First-principles data

Mn4AuC2As (P-6m2, no. 187), neutral V_Mn defect (site 2 of 2), 32-atom cell by hybrid DFT (HSE06) → average DOS within approximately ±0.4 eV of the Fermi level 0.346 states/eV per atom, electron spin polarization in an energy window around EF -9.30 %, total spin magnetic moment of the cell 44.6 μ_B, maximum atom-resolved spin moment 3.231 μ_B
SnSi3CGe3 (Pm) by BEEF-vdW → average DOS within approximately ±0.4 eV of the Fermi level 0.070 states/eV per atom
ScHf3Te8 (C2/m), neutral N interstitial, 24-atom cell by rVV10 → average DOS within approximately ±0.4 eV of the Fermi level 0.395 states/eV per atom
dihafnium sulfide (P6_3/mmc, no. 194), vanadium-on-Hf substitution, 1 in 16 by DFT-LDA (remark: doubtful: the run may have ended in a false, metastable or unconverged electronic or spin state) → average DOS within approximately ±0.4 eV of the Fermi level 0.607 states/eV per atom, total spin magnetic moment of the cell 0.007 μ_B, maximum atom-resolved spin moment 0.001 μ_B
TaW7 (P4/mmm), Pb substituting for Ta, 1 in 4 by DFT (PBEsol) → average DOS within approximately ±0.4 eV of the Fermi level 0.426 states/eV per atom
SrPd2Bi2 (P-1, no. 2), neutral V_Pd defect (9-fold site), 30-atom cell by hybrid DFT (HSE06) → average DOS within approximately ±0.4 eV of the Fermi level 0.413 states/eV per atom
Ti3MoRuCo (P4mm, no. 99) by DFT-LDA → average DOS within approximately ±0.4 eV of the Fermi level 0.813 states/eV per atom
La2Pd3NiGa2 (P3m1, no. 156), neutral Pd_i defect, 32-atom cell by DFT (PBEsol) (remark: doubtful: a label or description may not fit the structure that was computed) → average DOS within approximately ±0.4 eV of the Fermi level 0.592 states/eV per atom